Crystal & Case & Theory & Remark & Initial-state O 1s binding-energy shift (relative to its element's mean in the defect-free film) [eV] & Initial-state O 1s binding-energy shift (relative to the same atom without the defect) [eV] \\
\hline
amorphous InGaZnO4 & O atom (bonded to 1 In, 1 Ga and 1 Zn; 3.16 Å from the defect) at interstitial H (charge -1; as H on metal; nearest metals Zn at 1.6 Å, Zn at 1.7 Å, Ga at 2.5 Å, Ga at 2.8 Å and In at 3.5 Å) & r2SCAN meta-GGA & not checked against measurements; a learned potential made the glass; usually not the lowest form at this charge; includes a lasting rearrangement of the glass; without the cell's charged background, about 0.2 eV higher per unit of positive charge; with the core hole its sign may differ & 0.04 & 0.05 \\
a-InGaZnO (In:Ga:Zn = 1:3:2) & O atom (bonded to 2 Ga and 1 Zn; 3.69 Å from the defect) at an O vacancy (charge 0; the missing O was bonded to 1 In, 1 Ga and 1 Zn; nearest metals Zn at 1.7 Å, In at 2.0 Å, Ga at 2.6 Å, Zn at 3.2 Å and Ga at 3.6 Å) & r2SCAN meta-GGA & not checked against measurements; a learned potential made the glass; with the core hole its sign may differ & 0.23 & 0.04 \\
a-InGaZnO (In:Ga:Zn = 2:1:2) & O atom (bonded to 1 In, 2 Ga and 1 Zn; 3.33 Å from the defect) at an O vacancy holding one H (charge -1; as H on metal; the missing O was bonded to 2 In, 1 Ga and 1 Zn; nearest metals Zn at 1.9 Å, In at 2.0 Å, In at 2.5 Å, Ga at 2.6 Å and Zn at 3.2 Å) & r2SCAN meta-GGA & not checked against measurements; a learned potential made the glass; metals trap two of the electrons, and in HSE06 such forms are almost never as stable as charge +1; without the cell's charged background, about 0.2 eV higher per unit of positive charge; with the core hole its sign may differ & 0.09 & -0.10 \\
amorphous In-Zn oxide (In:Zn = 1:3) & O atom (bonded to 1 In and 3 Zn; 3.09 Å from the defect) at an O vacancy holding one H (charge +1; as H on metal; the missing O was bonded to 4 Zn; nearest metals Zn at 1.7 Å, Zn at 2.0 Å, Zn at 2.4 Å, Zn at 2.6 Å and Zn at 3.4 Å) & r2SCAN meta-GGA & not checked against measurements; a learned potential made the glass; includes a lasting rearrangement of the glass; without the cell's charged background, about 0.2 eV higher per unit of positive charge; with the core hole its sign may differ & -0.17 & -0.02 \\
amorphous In-Ga-Zn oxide (In:Ga:Zn = 1:1:4) & O atom (bonded to 1 Ga and 3 Zn; 2.63 Å from the defect) at an O vacancy holding one H (charge -1; as H on metal; the missing O was bonded to 1 Ga and 3 Zn; nearest metals Ga at 1.7 Å, Zn at 2.0 Å, Zn at 2.5 Å, Zn at 2.6 Å and Zn at 3.3 Å) & r2SCAN meta-GGA & not checked against measurements; a learned potential made the glass; it may ionize in a larger cell; metals trap two of the electrons, and in HSE06 such forms are almost never as stable as charge +1; includes a lasting rearrangement of the glass; without the cell's charged background, about 0.2 eV higher per unit of positive charge; with the core hole its sign may differ & -0.11 & 0.32 \\
a-Ga-Zn-O (cation ratio Ga:Zn = 5:1) & O atom (bonded to 3 Ga and 1 Zn; 3.31 Å from the defect) at an O vacancy holding one H (charge -1; as H on metal; the missing O was bonded to 2 Ga and 1 Zn; nearest metals Ga at 1.2 Å, Ga at 1.8 Å, Zn at 2.5 Å, Ga at 3.3 Å and Ga at 3.3 Å) & r2SCAN meta-GGA & not checked against measurements; a learned potential made the glass; metals trap two of the electrons, and in HSE06 such forms are almost never as stable as charge +1; without the cell's charged background, about 0.2 eV higher per unit of positive charge; with the core hole its sign may differ & 0.80 & -0.14 \\
a-InGaZnO (In:Ga:Zn = 3:1:1) & O atom (bonded to 3 In and 1 Zn; 2.86 Å from the defect) at an O vacancy holding two H (charge +2; as one H on metal and a hydroxyl; the missing O was bonded to 3 In and 1 Ga; nearest metals Ga at 1.7 Å, In at 2.3 Å, In at 2.6 Å, In at 2.9 Å and In at 3.3 Å) & r2SCAN meta-GGA & not checked against measurements; a learned potential made the glass; without the cell's charged background, about 0.2 eV higher per unit of positive charge; with the core hole its sign may differ & 0.78 & 0.57 \\
amorphous In-Ga-Zn oxide (In:Ga:Zn = 2:2:1) & O atom (bonded to 3 In and 1 Ga; 3.07 Å from the defect) at interstitial H (charge -1; as H on metal; nearest metals In at 1.8 Å, Ga at 1.9 Å, Zn at 3.3 Å, In at 3.4 Å and In at 3.4 Å) & r2SCAN meta-GGA & not checked against measurements; a learned potential made the glass; usually not the lowest form at this charge; includes a lasting rearrangement of the glass; without the cell's charged background, about 0.2 eV higher per unit of positive charge; with the core hole its sign may differ & 0.21 & -0.04 \\
a-InGaZnO (In:Ga:Zn = 2:1:1) & O atom (bonded to 1 In, 1 Ga and 1 Zn; 3.34 Å from the defect) at interstitial H (charge +1; as a hydroxyl; nearest metals Zn at 2.3 Å, Ga at 2.4 Å, Zn at 2.9 Å, Zn at 3.0 Å and In at 3.0 Å) & r2SCAN meta-GGA & not checked against measurements; a learned potential made the glass; the structure isn't a minimum in HSE06; without the cell's charged background, about 0.2 eV higher per unit of positive charge; with the core hole its sign may differ & -0.19 & 0.09 \\
a-InGaZnO (In:Ga:Zn = 10:1:1) & O atom (bonded to 2 In and 1 Ga; 3.13 Å from the defect) at an O vacancy holding one H (charge +1; as H on metal; the missing O was bonded to 3 In; nearest metals In at 1.8 Å, In at 2.2 Å, In at 2.3 Å, In at 3.2 Å and In at 3.6 Å) & r2SCAN meta-GGA & not checked against measurements; a learned potential made the glass; without the cell's charged background, about 0.2 eV higher per unit of positive charge; with the core hole its sign may differ & 0.87 & 0.02 \\
a-InGaZnO (In:Ga:Zn = 4:2:3) & O atom (bonded to 1 In, 1 Ga and 1 Zn; 2.50 Å from the defect) at an O vacancy holding one H (charge -1; as H on metal; the missing O was bonded to 2 In and 2 Ga; nearest metals In at 1.5 Å, Zn at 1.7 Å, In at 2.3 Å, Ga at 2.8 Å and Ga at 3.7 Å) & r2SCAN meta-GGA & not checked against measurements; a learned potential made the glass; metals trap two of the electrons, and in HSE06 such forms are almost never as stable as charge +1; without the cell's charged background, about 0.2 eV higher per unit of positive charge; with the core hole its sign may differ & -0.05 & 0.37 \\
a-InGaZnO (In:Ga:Zn = 5:1:3) & O atom (bonded to 2 In and 1 Ga; to 2 In, 1 Ga and 1 Zn without the defect; 1.57 Å from the defect) at interstitial H (charge +1; as a hydroxyl; nearest metals Zn at 2.2 Å, Ga at 2.5 Å, In at 2.7 Å, In at 2.7 Å and In at 2.7 Å) & r2SCAN meta-GGA & not checked against measurements; a learned potential made the glass; the structure isn't a minimum in HSE06; without the cell's charged background, about 0.2 eV higher per unit of positive charge; with the core hole its sign may differ & 0.47 & 0.29 \\
a-In-Ga-O (cation ratio In:Ga = 1:2) & O atom (bonded to 3 In and 1 Ga; 3.35 Å from the defect) at an O vacancy (charge 0; the missing O was bonded to 2 In and 2 Ga; nearest metals Ga at 1.5 Å, In at 1.9 Å, In at 2.3 Å, Ga at 2.5 Å and Ga at 3.4 Å) & r2SCAN meta-GGA & not checked against measurements; a learned potential made the glass; with the core hole its sign may differ & -0.38 & 0.00 \\
a-In-Zn-O (cation ratio In:Zn = 5:1) & O atom (bonded to 1 In and 2 Zn; 3.45 Å from the defect) at an O vacancy holding one H (charge +1; as H on metal; the missing O was bonded to 1 In and 2 Zn; nearest metals In at 1.8 Å, Zn at 2.1 Å, Zn at 2.7 Å, In at 3.6 Å and In at 3.6 Å) & r2SCAN meta-GGA & not checked against measurements; a learned potential made the glass; without the cell's charged background, about 0.2 eV higher per unit of positive charge; with the core hole its sign may differ & -0.03 & 0.51 \\
a-InGaZnO (In:Ga:Zn = 1:4:1) & O atom (bonded to 1 In and 2 Ga; 3.31 Å from the defect) at interstitial H (charge -1; as a hydroxyl; nearest metals Ga at 2.4 Å, Ga at 2.5 Å, Ga at 2.9 Å, In at 3.1 Å and Ga at 3.3 Å) & r2SCAN meta-GGA & not checked against measurements; a learned potential made the glass; metals trap two of the electrons, and in HSE06 such forms are almost never as stable as charge +1; without the cell's charged background, about 0.2 eV higher per unit of positive charge; with the core hole its sign may differ & -0.07 & 0.20 \\
amorphous In-Ga-Zn oxide (In:Ga:Zn = 2:1:3) & O atom (bonded to 1 Ga and 2 Zn; 3.12 Å from the defect) at an O vacancy holding one H (charge +1; as H on metal; the missing O was bonded to 1 In, 1 Ga and 2 Zn; nearest metals Ga at 1.8 Å, Zn at 2.0 Å, Zn at 2.4 Å, In at 2.6 Å and Zn at 3.5 Å) & r2SCAN meta-GGA & not checked against measurements; a learned potential made the glass; without the cell's charged background, about 0.2 eV higher per unit of positive charge; with the core hole its sign may differ & 0.42 & 0.05 \\